DFT results

* triclinic Ag$_{2}$CdZn$_{3}$Ga$_{2}$Se$_{8}$ in P1: r2SCAN modulus of rigidity 21 GPa, E 58 GPa
* AcPt3 in Pm-3m: r2SCAN modulus of rigidity 41 GPa, E 113 GPa
* hexagonal Ho$_{2}$RuIr$_{3}$ in P6$_{3}$/mmc: r2SCAN modulus of rigidity 80 GPa, E 212 GPa
* cubic RaB$_{6}$ in Pm$\bar{3}$m: r2SCAN modulus of rigidity 141 GPa, E 320 GPa